Compound  Symmetry  Case  measured  Method  Photon energy at which the absorption coefficient reaches 10 μm⁻¹ [eV]  589 nm reflectivity [%]  n at 589 nm  k (589 nm)  n at 193 nm  k (193 nm)
magnesium mercury oxide (Mg4HgO5)  #87  -  -  PBEsol  2.746  18.78  2.521  0.129  2.112  0.816
ZnSiP2  #33  +0.75% strain applied along the [100] axis  unstrained ZnSiP2 (I-42d): refractive index 3.31 (at 600 nm, in the basal plane, 300 K)  r2SCANh  3.438  27.56  3.211  0.000  2.195  2.878